DFT results

According to rev-vdW-DF2, the band of the antisymmetric C-H stretch of CH3 bonded to O (2 modes per cell) at the reacting site before the step OMe* → O* + CH3* (earlier: OMe is adsorbed alone) on clean (111) surface of rhodium (supercell cross-section 1.0 nm²) has a mean length of the stretching bonds of 1.102 Å. At the PBEsol on HSE06 geometries level, N substituting for O adjacent to In substituting for Hf in monoclinic HfO₂ (space group P2₁/c, no. 14) (charge +1, spin 1/2, on the O site with 3 Hf at a mean 2.08 Å, about C1 symmetry, nucleus: Hf with 7 O at 2.03 to 2.24 Å, 3.08 Å from the atom with the most spin) (remark: the isotropic part lacks core polarization) shows an isotropic ¹⁷⁷Hf hyperfine coupling a of 27.8 MHz and an axial ¹⁷⁷Hf hyperfine coupling b (A∥ = a + 2b) of 3.08 MHz.